Simulation summary

[LAK on r2SCAN geometries] amorphous In-Ga-Zn-O (In:Ga:Zn = 5:1:3), In atom (bonded to 6 O at 2.14 to 2.22 Å), defect-free, melt-quenched sample 1 (remark: such values missed their lab check, which had only other elements; a learned potential made the glass): ¹¹⁵In quadrupole coupling C_Q (eQV_zz/h) = 112 MHz
[LAK on r2SCAN geometries] amorphous In-Ga-Zn-O (In:Ga:Zn = 10:1:1), In atom (bonded to 5 O at 2.05 to 2.29 Å), defect-free, melt-quenched sample 3 (remark: such values missed their lab check, which had only other elements; a learned potential made the glass; the sign means little, as η is near 1): ¹¹⁵In quadrupole coupling C_Q (eQV_zz/h) = -266 MHz
[r2SCAN with semicore states] amorphous In-Ga-Zn-O (In:Ga:Zn = 3:2:1), In atom (bonded to 6 O at 2.11 to 2.39 Å), defect-free, melt-quenched sample 2 (remark: such values missed their lab check, which had only other elements; a learned potential made the glass): ¹¹⁵In quadrupole coupling C_Q (eQV_zz/h) = -161 MHz
[LAK on r2SCAN geometries] am-InGaZnO4, In atom (with a share of the trapped electrons; neighbours O at 2.06, 2.22, 2.28 and 2.31 Å; nearest metal Ga at 2.62 Å; 1.58 Å from the defect) at an O vacancy (charge 0; the missing O was bonded to 2 In and 2 Ga; nearest metals In at 1.6 Å, Ga at 2.0 Å, Ga at 2.4 Å, In at 2.6 Å and Zn at 2.9 Å) (remark: such values missed their lab check, which had only other elements; a learned potential made the glass): ¹¹⁵In quadrupole coupling C_Q (eQV_zz/h) = -353 MHz, EFG tensor asymmetry = 0.23
[r2SCAN] amorphous In-Ga-Zn oxide (In:Ga:Zn = 4:2:3), In atom (bonded to 6 O; 3.79 Å from the defect) at an O vacancy holding one H (charge -1; as H on metal; the missing O was bonded to 1 In, 1 Ga and 1 Zn; nearest metals Ga at 1.4 Å, In at 1.8 Å, Zn at 2.2 Å, In at 3.2 Å and Zn at 3.3 Å) (remark: such values missed their lab check, which had only other elements; a learned potential made the glass; it may ionize in a larger cell; metals trap two of the electrons, and in HSE06 such forms are almost never as stable as charge +1): ¹¹⁵In quadrupole coupling C_Q (eQV_zz/h) = 230 MHz, EFG tensor asymmetry = 0.51
[HSE06 on r2SCAN geometries] amorphous In-Ga-Zn-O (In:Ga:Zn = 1:1:2), In atom (bonded to 6 O; 3.77 Å from the defect) at interstitial H (charge +1; as a hydroxyl; nearest metals Ga at 2.3 Å, Zn at 2.4 Å, Ga at 2.7 Å, Zn at 2.9 Å and Ga at 3.6 Å) (remark: such values missed their lab check, which had only other elements; a learned potential made the glass): ¹¹⁵In quadrupole coupling C_Q (eQV_zz/h) = -175 MHz
[LAK on r2SCAN geometries] amorphous In-Ga-Zn-O (In:Ga:Zn = 3:1:2), In atom (bonded to 5 O at 2.07 to 2.41 Å), defect-free, melt-quenched sample 4 (remark: such values missed their lab check, which had only other elements; a learned potential made the glass; the sign means little, as η is near 1): ¹¹⁵In quadrupole coupling C_Q (eQV_zz/h) = -266 MHz
[LAK on r2SCAN geometries] amorphous In-Ga-Zn-O (In:Ga:Zn = 2:2:1), In atom (bonded to 5 O at 2.00 to 2.29 Å), defect-free, melt-quenched sample 7 (remark: such values missed their lab check, which had only other elements; a learned potential made the glass): ¹¹⁵In quadrupole coupling C_Q (eQV_zz/h) = -400 MHz
[HSE06 on r2SCAN geometries] amorphous indium gallium oxide with an atomic In:Ga ratio of 1:1, In atom (bonded to 5 O and 1 H; to 6 O without the defect; 1.92 Å from the defect) at an O vacancy holding one H (charge +1; as H on metal; the missing O was bonded to 1 In and 3 Ga; nearest metals Ga at 1.8 Å, In at 2.0 Å, Ga at 2.5 Å, Ga at 2.7 Å and Ga at 3.0 Å) (remark: such values missed their lab check, which had only other elements; a learned potential made the glass): ¹¹⁵In quadrupole coupling C_Q (eQV_zz/h) = -269 MHz
[LAK on r2SCAN geometries] amorphous indium zinc oxide with an atomic In:Zn ratio of 5:1, In atom (bonded to 6 O; 3.21 Å from the defect) at interstitial H (charge -1; as H on metal; nearest metals In at 1.9 Å, In at 2.3 Å, Zn at 2.6 Å, Zn at 2.9 Å and In at 3.2 Å) (remark: such values missed their lab check, which had only other elements; a learned potential made the glass; usually not the lowest form at this charge): ¹¹⁵In quadrupole coupling C_Q (eQV_zz/h) = -297 MHz
[HSE06 on r2SCAN geometries] amorphous indium gallium oxide with an atomic In:Ga ratio of 1:2, In atom (bonded to 6 O; 2.68 Å from the defect) at interstitial H (charge +1; as a hydroxyl; nearest metals Ga at 2.4 Å, In at 2.5 Å, Ga at 2.6 Å, In at 2.7 Å and Ga at 2.8 Å) (remark: such values missed their lab check, which had only other elements; a learned potential made the glass; the sign means little, as η is near 1): ¹¹⁵In quadrupole coupling C_Q (eQV_zz/h) = 177 MHz
[LAK on r2SCAN geometries] amorphous In-Zn oxide (In:Zn = 2:1), In atom (neighbours O at 2.06, 2.15, 2.17, 2.37 and 2.44 Å; H at 1.81 Å; nearest metal Zn at 3.13 Å; 1.81 Å from the defect) at an O vacancy holding two H (charge 0; as two H on metals; the missing O was bonded to 4 In; nearest metals In at 2.1 Å, In at 2.2 Å, In at 2.7 Å, In at 3.0 Å and In at 3.5 Å) (remark: such values missed their lab check, which had only other elements; a learned potential made the glass; the structure isn't a minimum in HSE06): ¹¹⁵In quadrupole coupling C_Q (eQV_zz/h) = 376 MHz, EFG tensor asymmetry = 0.82
[r2SCAN] amorphous In-Ga-Zn-O (In:Ga:Zn = 2:1:2), In atom (bonded to 5 O; 3.82 Å from the defect) at interstitial H (charge -1; as H on metal; nearest metals Zn at 1.8 Å, In at 1.9 Å, Zn at 2.4 Å, In at 3.3 Å and Zn at 3.4 Å) (remark: such values missed their lab check, which had only other elements; a learned potential made the glass; usually not the lowest form at this charge): ¹¹⁵In quadrupole coupling C_Q (eQV_zz/h) = 190 MHz, EFG tensor asymmetry = 0.52
[HSE06 on r2SCAN geometries] amorphous In-Ga-Zn-O (In:Ga:Zn = 1:2:1), In atom (with a share of the trapped electrons; neighbours O at 2.14, 2.17, 2.23 and 2.61 Å; nearest metal Zn at 2.66 Å; 2.4 Å from the defect) at interstitial H (charge -1; as a hydroxyl; nearest metals Ga at 2.3 Å, In at 2.4 Å, Ga at 2.6 Å, Zn at 2.6 Å and In at 2.6 Å) (remark: such values missed their lab check, which had only other elements; a learned potential made the glass; metals trap two of the electrons, and in HSE06 such forms are almost never as stable as charge +1; includes a lasting rearrangement of the glass): ¹¹⁵In quadrupole coupling C_Q (eQV_zz/h) = -392 MHz, EFG tensor asymmetry = 0.34
[HSE06 on r2SCAN geometries] amorphous In-Ga-Zn-O (In:Ga:Zn = 4:1:1), In atom (neighbours O at 2.06, 2.08, 2.09, 2.23 and 2.24 Å; nearest metal Zn at 3.21 Å; 2.33 Å from the defect) at an O vacancy (charge +2; the missing O was bonded to 2 In, 1 Ga and 1 Zn; nearest metals Ga at 2.3 Å, In at 2.3 Å, In at 2.5 Å, Zn at 2.7 Å and In at 3.6 Å) (remark: such values missed their lab check, which had only other elements; a learned potential made the glass; includes a lasting rearrangement of the glass): ¹¹⁵In quadrupole coupling C_Q (eQV_zz/h) = 305 MHz, EFG tensor asymmetry = 0.45
[r2SCAN] amorphous In-Ga-Zn-O (In:Ga:Zn = 1:1:4), In atom (bonded to 6 O; 3.47 Å from the defect) at an O vacancy (charge 0; the missing O was bonded to 1 In, 1 Ga and 1 Zn; nearest metals Ga at 1.4 Å, In at 1.8 Å, Zn at 2.5 Å, In at 3.5 Å and In at 3.5 Å) (remark: such values missed their lab check, which had only other elements; a learned potential made the glass): ¹¹⁵In quadrupole coupling C_Q (eQV_zz/h) = 110 MHz, EFG tensor asymmetry = 0.57